Task: estimate the HSE06 hybrid DFT result for the (100) surface plane of Sn₂SiGe₃ in I4̄m2, No. 119 (4.2 Å slab, dangling bonds saturated with H).
Answer: calculated Eg 1.8 eV

Q: What does PBEsol+DMFT give for the (101) surface plane of CoTa₄P in P4/mcc, No. 124 (film 5.7 angstroms in thickness)?
A: The calculated Eg is 0.0 eV.